Calculated properties

r2SCAN+rVV10 predicts that the band of the O-H stretch of weakly hydrogen-bonded OH bonded to Si (3 modes per cell) at the reacting site after the step O-H* + HfCl4 → O-HfCl3* + HCl on OH-terminated amorphous SiO2 (4.1 OH nm⁻²) (A_cell = 1.5 nm²) (remark: such values missed their lab check in r2SCAN+rVV10; one small patch, and a learned potential made the glass; the product may have lower forms; rough for a hydrogen-bonded group) has an anharmonic wavenumber (Morse estimate) of 3541 cm-1.